Calculated properties

With LC-ωPBE-D3(BJ)/SMD//B3LYP-D4, we obtain for SiO₂ etching by aqueous HF₂⁻ plus NH₄⁺ (cluster Si(OSiH₃)(OH)F-OSiH₃, Si-O bond broken) (3 more waters included explicitly, 1 mol dm⁻³ etchant with its components already associated, proceeds associatively) (remark: this method missed its lab check) a Δ‡G at 25 °C (greatest increase from the reactants or any preceding local minimum) of 46.0 kJ/mol and a log10 of the Eyring rate constant per bond (s⁻¹) at 25 °C and 1 M preassociated etchant of 4.7.

Calculations on an O dangling bond (backed by two Al) near the interface of amorphous Al2O3 on monolayer MoS2 (1.7 Å into the amorphous Al2O3 from interface 1, total charge 0, reaction: O-H + H′2 → O-H′ + HH′) with HISS (remark: one path at one site in one model; an end point may not be fully relaxed; the path dips below its start; not checked against measurements) yield a barrier for the forward reaction of 1.15 eV and an energy difference between final and initial states, E_f − Ei of -0.11 eV.

With RPBE on rescaled PBEsol geometries, we obtain for a free-standing 0.48 nm diameter [100] nanowire of Ni in Fm-3m (6 atoms per repeat) (remark: this method missed its lab check on elements' work functions) a work function of 4.15 eV.

Calculations on the second intermediate in the aqueous cleavage of the Si-O bond of Si(NH2)(OH)2-OSiH3 (a cluster model of silicon oxynitride) by H3PO4 with H3O⁺ (3 further explicit waters, etchant at 1 mol/L, its parts already together, associative path; at this point: adduct) with ωB97M-V/SMD//B3LYP-D4 yield a Wiberg bond index of the Si–O bond to the leaving group of 0.61, a central Si atomic charge (IAO) of 1.82 e and a q_IAO(leaving O) of -1.04 e.